1. F-terminated Si0.5Ge0.5(100)-(2×1) surface with one F per dimer atom, etch step (*Ge)2(*SiF)GeF + HF(g) → (*Ge)(*SiF)GeF2 + *GeH (HF breaking the Ge-Ge back bond), simulation cell with a 1.22 nm² cross-section parallel to the surface: r2SCAN+rVV10 (remark: one random arrangement of the alloy) length of the new Ge-F bond in the product 1.73 Å, length of the new Ge-H bond in the product 1.53 Å
2. Ge(111) with a single hydrogen atom chemisorbed on each first-layer germanium atom, etch step (*Ge)3GeH + HF(g) + NH3(g) → (*Ge)3GeF + H2(g) + NH3(g) (HF replacing H, with NH3 as the proton's relay), computational cell spanning 1.25 nm² in the surface plane: r2SCAN+rVV10 length of the new Ge-F bond in the product 1.77 Å